First-principles data

- Na2PbP4O12 (P4/nbm): r2SCAN meta-GGA formation energy -2.31 eV per atom
- Mg2GaAl (P4/mmm): r2SCAN meta-GGA volume 18.6 Å³ per atom
- Au2MgCa (R-3m): r2SCAN meta-GGA quadrupole coupling size (Mg) 10.7 MHz, highest NQR line (Mg) 3.20 MHz
- FeNb2Si3 (P63/mmc): r2SCAN meta-GGA field gradient Vzz (Si) -3.84 ×10²¹ V/m², field gradient's asymmetry (Si) 0.11
- MoNbTa2 (P4/mmm): r2SCAN meta-GGA colour CIELAB (L*) 77, colour CIELAB (a*) 4, colour CIELAB (b*) 0.00, colour CIELAB (C*) 4
- Ti6FeS12 (C2/m): r2SCAN meta-GGA mean Bader charge (Fe) 1.10 e, mean Bader charge (Ti) 1.81 e, mean Bader charge (S) -1.00 e
- InZn2SbO6 (C2/c): r2SCAN meta-GGA mean Bader charge (Zn) 1.34 e, mean Bader charge (In) 1.98 e, mean Bader charge (Sb) 3.02 e, mean Bader charge (O) -1.28 e
- Fe3Al2Si4 (Cmcm): r2SCAN meta-GGA mean Bader charge (Fe) -1.11 e, mean Bader charge (Al) 1.99 e, mean Bader charge (Si) -0.16 e
- PrHF10B2 (P21/m): r2SCAN meta-GGA volume 12.3 Å³ per atom
- RbTeSe (C2): r2SCAN with spin–orbit coupling r2SCAN gap with the coupling 0.75 eV
- NaHg2 (P6/mmm): r2SCAN meta-GGA resistivity times mean free path along worst axis 15.5 ×10⁻¹⁶ Ω m²
- AlAuCu (I4mm): r2SCAN meta-GGA reflectance (450 nm) 54 %, reflectance (550 nm) 59 %, reflectance (633 nm) 69 %, reflectance (650 nm) 69 %